Computed values

r²SCAN gives Au2 Ca5 Ir1 (space group Pbam) a states at the Fermi level per eV per atom of its element (Ca 3d) of 0.27, a states at the Fermi level per eV per atom of its element (Ir 5d) of 0.16 and a states at the Fermi level per eV per atom of its element (Au 5d) of 0.021.
r2SCAN+rVV10 gives Hg2 Rb2 Sn1 Te4 (space group C2/m) a formation energy of -0.60 eV per atom.